DFT results

Formula & Symmetry & Case & Functional & Remark & Result \\
\hline
Mg3CdS4 & P-43m, cubic & - & HSE06 & - & volume 23.3 Å³/atom \\
Rb2HfTe3O12 & R-3m & - & r2SCAN & - & bulk modulus 119 GPa \\
rhombohedral Al4C3 & - & temperature: 300, grain: 50, mass of: C, mass: 3.0 & Boltzmann equation in r²SCAN, with C's mass set to 3 & - & mean lattice thermal conductivity at 300 K by the Boltzmann equation in r2SCAN, with one element's mass changed 47.70 W/(m K); lattice thermal conductivity in its best direction at 300 K by the Boltzmann equation in r2SCAN, with one element's mass changed 48.76 W/(m K); lattice thermal conductivity in its worst direction at 300 K by the Boltzmann equation in r2SCAN, with one element's mass changed 45.57 W/(m K); ratio of the best direction's lattice thermal conductivity to the worst's at 300 K by the Boltzmann equation in r2SCAN, with one element's mass changed 1.07; mean lattice thermal conductivity with one isotope of each element at 300 K by the Boltzmann equation in r2SCAN, with one element's mass changed 47.71 W/(m K); mean width of the phonons, as a share of their frequency, at 300 K by the Boltzmann equation in r2SCAN, with one element's mass changed 0.71 % \\
ilmenite-type ZnMnO3 & - & - & r²SCAN+rVV10 & - & bulk modulus 202 GPa \\
Hf2Zr2O & P4/mmm, tetragonal & - & PBEsol & - & energy of formation -1.15 eV/atom \\
Ac4GaSi3 & Pmm2, orthorhombic & - & r2SCAN & - & energy of formation -0.64 eV/atom \\
ThGeS(001) surface & I4/mmm, tetragonal & - & r2SCAN & - & work function 4.03 eV \\
Zn3BeTe4 & P-43m, cubic & - & full matrix elements in PBEsol, on HSE06's bands & - & hole mobility from full matrix elements 150 cm²/(V s) \\
Cu2CoSiO5 & C2/m, monoclinic & - & r²SCAN+U & - & strength of the strongest infrared line 873 km/mol per formula unit; strength per volume of all the infrared lines 50.83 km/mol per Å³; share of the strongest infrared line in the strength of all 17 %; highest vibration at Γ, without the longitudinal shift 964 cm⁻¹ \\
AgHg2AlSe4(001) surface & I-4, tetragonal & - & r2SCAN & may be polar & surface energy 0.37 J/m2 \\
Mg2GeO4 & Cmc21 & - & r²SCAN0 & - & static permittivity 16.6 \\
S & C2/c, monoclinic & - & BSE on r²SCAN & - & linear dichroism of the S K edge 0.78 Mb; depth of the S K edge's first peak under the conduction band by the Bethe-Salpeter equation 1.8 eV \\
RbCuO & I4/mmm, tetragonal & - & r²SCAN+rVV10 & - & density 4.30 g/cm³; energy above competing phases -55 meV/atom; cohesive energy 3.68 eV/atom \\
CrGeO4 & I4_1md, tetragonal & - & HSE06 & - & computed least direct gap 1.11 eV \\
Ti3V & Cmcm, orthorhombic & - & r2SCAN & - & net moment 0.00 μB/atom \\
HgSbP & R3m, rhombohedral & - & r2SCAN & - & width of the clear window above the lowest plasmon 0.60 eV; width of the hyperbolic range of photon energy 0.00 eV; chroma C* 4; lightness L* 75; redness a* -3; yellowness b* -2 \\
Zn2Al4Si5O18 & Cccm, orthorhombic & - & r2SCAN & - & net moment 0.00 μB/atom \\
TiGe2O6 & P4_2/mnm, tetragonal & - & r2SCAN & - & lattice thermal conductivity in its best direction at 300 K by the Boltzmann equation in r2SCAN 20.10 W/(m K) \\
CrVO4-type VPO4 & Cmcm & temperature: 300, mass of: V, mass: 300.0 & Boltzmann equation in r²SCAN+U, with V's mass set to 300 & without scattering by spins & mean lattice thermal conductivity at 300 K by the Boltzmann equation in r2SCAN+U, with one element's mass changed 18.30 W/(m K); lattice thermal conductivity in its best direction at 300 K by the Boltzmann equation in r2SCAN+U, with one element's mass changed 21.60 W/(m K); lattice thermal conductivity in its worst direction at 300 K by the Boltzmann equation in r2SCAN+U, with one element's mass changed 15.36 W/(m K); ratio of the best direction's lattice thermal conductivity to the worst's at 300 K by the Boltzmann equation in r2SCAN+U, with one element's mass changed 1.41; mean lattice thermal conductivity with one isotope of each element at 300 K by the Boltzmann equation in r2SCAN+U, with one element's mass changed 18.31 W/(m K); lattice thermal conductivity along a at 300 K by the Boltzmann equation in r2SCAN+U, with one element's mass changed 21.60 W/(m K) \\
orthorhombic CaNbO3(001) surface & - & - & PBEsol & - & surface energy 1.35 J/m2 \\
Ti4Mn3Pt & Pmmm, orthorhombic & - & r2SCAN & - & energy of formation -0.37 eV/atom \\
Ba2Si5N8(101) surface & Pmn2_1, orthorhombic & - & r2SCAN & perhaps lowered by a distortion & surface energy 1.78 J/m2 \\
NbCoSi & Pnma, orthorhombic & - & r2SCAN & - & density 7.55 g/cm³; energy above competing phases -91 meV/atom; cohesive energy 5.97 eV/atom; states at Fermi level 0.25 per eV per atom \\
omega-RuCu2Al7 & - & - & r2SCAN & - & bulk modulus 124 GPa \\